Computed values

* Si dangling bond (backed by three Si) near the interface of HfO2/SiO2 on Si(001) (model 2), d = 0.8 Å into Si, interface 1: upper Si(001)/SiO₂: TASK (remark: one site in one model; shallow levels aren't counted) stable charge with the Fermi level at the VBM of Si 0.00 e, stable charge with the Fermi level at the CBM of Si -1 e
* O dangling bond (backed by one Si) near the interface of SiO2 on Si(001) under 1.5% biaxial tension, a-SiO₂ side of interface 1, d = 5.4 Å: HISS (remark: one site in one model; shallow levels aren't counted) stable charge with the Fermi level at the VBM of Si 0.00 e, stable charge with the Fermi level at the CBM of Si -1 e
* Si dangling bond back-bonded to three Si atoms near the interface of a Si(001)/SiO₂/Hf₀.₅Zr₀.₅O₂ stack, d = 0.6 Å into Si, interface 1: upper Si(001)/SiO₂: r2SCAN (remark: one site in one model; shallow levels aren't counted) stable charge with the Fermi level at the VBM of Si 0.00 e, stable charge with the Fermi level at the CBM of Si -1 e
* near-interfacial V_N (O added) in Si₃N₄/Si(001), z = 0.1 Å into Si, with z = 0 at interface 1: TASK (remark: one site in one model; shallow levels aren't counted) stable charge with the Fermi level at the VBM of Si 1 e, stable charge with the Fermi level at the CBM of Si 0.00 e